First-principles data

Task: estimate the SevenNet-l3i5 (machine-learned potential) result for a nanosheet of iron(II) iodide (ε = +2% along the shortest lattice translation, zero transverse strain).
Answer: strain energy 1.692 meV atom⁻¹ and σ_2D (uniaxial, tensile positive) -0.207 N/m

Q: What does PET-OMat-S (machine-learned potential) give for Ga5AlP6 (Pm) ((001) plane strained biaxially by -1.5%)?
A: The strain energy is 5.388 meV atom⁻¹ and the mean in-plane normal stress in the tension-positive convention is -2.813 GPa.

Q: What does Stillinger-Weber (force field) give for CdZn5S6 (R3m) (-1% uniaxial strain along [0001])?
A: The strain energy is 0.549 meV atom⁻¹ and the uniaxial stress (+ tensile, − compressive) is -0.881 GPa.

Q: What does SevenNet-0 (machine-learned potential) give for Cs2NaFeF6 (Fm-3m) ((001) plane strained biaxially by -4.5%, remaining dimensions unchanged)?
A: The strain energy is 20.03 meV atom⁻¹ and the mean in-plane normal stress in the tension-positive convention is -4.622 GPa.

Task: estimate the PET-OMAD-S (machine-learned potential) result for La3Ag3Si2Ge (P-6) ((0001) plane strained biaxially by -1%).
Answer: strain energy 1.085 meV atom⁻¹ and mean in-plane normal stress in the tension-positive convention -0.833 GPa

Task: estimate the rev-vdW-DF2 result for CuPt-ordered InAlP2 (R3m) (+2.25% uniaxial strain along [11-20], other dimensions held).
Answer: strain energy 4.544 meV atom⁻¹ and uniaxial stress (+ tensile, − compressive) 2.712 GPa

Q: What does SevenNet-0 (machine-learned potential) give for Sn2Si3Ge5 (Imm2) (+3% [010] uniaxial strain, lateral dimensions fixed)?
A: The strain energy is 5.073 meV atom⁻¹ and the uniaxial stress (+ tensile, − compressive) is 2.187 GPa.

Task: estimate the DFT (PBEsol) result for Sn3Ge (C2/c) ((001) plane strained biaxially by -1.2%) (remark: doubtful).
Answer: strain energy 2.386 meV atom⁻¹

Task: estimate the DFT (LDA) result for a sheet of GeSe (+2.4% uniaxial strain along a shortest lattice vector).
Answer: strain energy 3.083 meV atom⁻¹ and σ_2D (uniaxial, tensile positive) 1.027 N/m

Q: What does SevenNet-0 (machine-learned potential) give for CaCdS2O8 (Amm2) (+1.2% uniaxial deformation along [100])?
A: The strain energy is 0.624 meV atom⁻¹ and the uniaxial stress (+ tensile, − compressive) is 1.253 GPa.

Q: What does DFT (PBE) give for Cs2YAsSe (P-6m2) (+2.4% uniaxial deformation along [11-20])?
A: The strain energy is 0.130 meV atom⁻¹ and the uniaxial stress (+ tensile, − compressive) is 0.063 GPa.

Task: estimate the PBEsol+D3(BJ)-ATM result for zirconium germanate (I-4m2) ((110) plane strained biaxially by +3%).
Answer: strain energy 14.87 meV atom⁻¹ and mean in-plane normal stress in the tension-positive convention 6.391 GPa

Task: estimate the DFT (PBE) result for a nanosheet of ZrSnS2Se2 (ε_biax = -1% in plane).
Answer: strain energy 2.072 meV atom⁻¹ and average in-plane stress (tensile positive) -0.739 N/m

Q: What does CHGNet 0.3.0 (machine-learned potential) give for Sc2InN3 (P-3m1) (+1% biaxial strain in the (0001) plane)?
A: The strain energy is 1.905 meV atom⁻¹ and the mean in-plane normal stress in the tension-positive convention is 2.548 GPa.

Task: estimate the DFT (PBE) result for In8P5As3 (Pm) (+2.4% uniaxial deformation along [100]).
Answer: strain energy 4.335 meV atom⁻¹ and uniaxial stress (+ tensile, − compressive) 2.196 GPa

Q: What does MACE-MPA-0 (machine-learned potential) give for LaInO3 (R-3c) (-1% uniaxial strain along [0001])?
A: The strain energy is 0.677 meV atom⁻¹ and the uniaxial stress (+ tensile, − compressive) is -1.508 GPa.

Task: estimate the revPBE+D3 result for Bi2Sb2S3Se3 (R3m) (+1.5% [1-100] uniaxial strain, lateral dimensions fixed).
Answer: strain energy 1.724 meV atom⁻¹ and uniaxial stress (+ tensile, − compressive) 1.343 GPa

Q: What does PBE+D3(BJ) give for lithium tellurite (C2/c) ((001) plane strained biaxially by -3.6%, remaining dimensions unchanged)?
A: The strain energy is 12.69 meV atom⁻¹ and the mean in-plane normal stress in the tension-positive convention is -4.252 GPa.

Task: estimate the CHGNet 0.3.0 (machine-learned potential) result for AuCu3Sn4 (C2/m) ((001) plane strained biaxially by +1.6%).
Answer: strain energy 1.353 meV atom⁻¹ and mean in-plane normal stress in the tension-positive convention 0.735 GPa

Task: estimate the rigid-ion Morse (force field) result for Sn3GeO8 (C2/m) (-2.4% uniaxial deformation along [010]).
Answer: strain energy 7.992 meV atom⁻¹ and uniaxial stress (+ tensile, − compressive) -9.573 GPa

Q: What does DFT (r2SCAN) give for half-Heusler yttrium palladium bismuthide (F-43m) (+2% uniaxial deformation along [110])?
A: The strain energy is 3.281 meV atom⁻¹ and the uniaxial stress (+ tensile, − compressive) is 2.133 GPa.

Q: What does MACE-MPA-0 (machine-learned potential) give for V5P4Br4 (Cm) ((001) plane strained biaxially by +2%)?
A: The strain energy is 2.738 meV atom⁻¹ and the mean in-plane normal stress in the tension-positive convention is 1.070 GPa.

Q: What does DFT (r2SCAN) give for LuLaRu6Si4 (P6/mmm) ((0001) plane strained biaxially by -1%) (remark: doubtful)?
A: The strain energy is 2.903 meV atom⁻¹.

Task: estimate the PET-OMat-S (machine-learned potential) result for monoclinic Nb6C5 (C2/m) (-2.4% uniaxial deformation along [100]).
Answer: strain energy 7.612 meV atom⁻¹ and uniaxial stress (+ tensile, − compressive) -8.190 GPa